Computed values

According to r2SCAN meta-GGA, In on Hf's site near the interface of amorphous HfO2 on amorphous In2O3 (0.4 Å into the amorphous HfO2 from interface 1, at a site bonded to 6 O) (remark: one site in one model; involves a charge at which the stack's own anions bond to each other; not converged with the cell's size; the same calculation in HSE06 missed its lab check) has a transition level above valence band of amorphous In2O3 (+1/-1) of 0.66 eV.